First-principles data

CrGa2Se4 in P-3m1, on the lattice of CrGa2S4 by LDA+U => net magnetic moment μ 0.54 μ_B/atom
CaSr2BN3 in P4/mmm by WC => volume per atom 16.1 Å³/atom
hafnium germanate (HfGeO4) in C2/m by r2SCAN => E_form -2.70 eV atom⁻¹
HfTaTiSi6 in P2 by HSE06 => theoretical energy gap 0.00 eV
SrAuIn2Ge in I4mm by SevenNet-l3i5 (machine-learned potential) => volume per atom 25.5 Å³/atom
Ra2AsI in R-3m, -3% uniaxial strain along [11-20], other dimensions held by HSE06 => theoretical energy gap 1.81 eV
SnCaBaF8 in Cm by r²SCAN+D3(BJ)-ATM => E_form -3.56 eV atom⁻¹
ZnCo3Ca2 in R-3m by MACE-MPA-0 (machine-learned potential) => bulk modulus B_0 77 GPa
CuTi3 in Fm-3m, at the lattice parameters of Ti3Ir by LAK (remark: doubtful: the cells may be in different spin or electronic states, so their differences needn't come from the stated change) => DOS near E_F (about ±0.2 eV) 0.519 states/eV per atom, average band velocity magnitude at E_F 1.969 10⁵ m/s
Be2Cd3Se5 in R3m by r2SCAN => lowest zone-centre optic mode frequency (negative when imaginary) 22.73 cm⁻¹
AgIn2S3I in Cm by PBEsol => volume per atom 27.2 Å³/atom
RhCuScSi2 in F222 by LAK => DOS near E_F (about ±0.4 eV) 0.529 states/eV per atom
NbLuS3O in C2 by PBEsol => volume per atom 19.3 Å³/atom
Al3AuSc2 in R-3m by PBEsol => DOS near E_F (about ±0.2 eV) 0.788 states/eV per atom, shear modulus (VRH average) 67.54 GPa, E_Hill 167.2 GPa, elastic stiffness constant C11 192.5 GPa, elastic stiffness constant C12 53.85 GPa, elastic stiffness constant C13 62.94 GPa
Mg4KP3 in P4/mmm by AM05 => E_form -0.59 eV atom⁻¹
Al5CuPt2 in Pm by r2SCAN => λ_e-ph 0.510, mean free path of electrons at 300 K 7.660 nm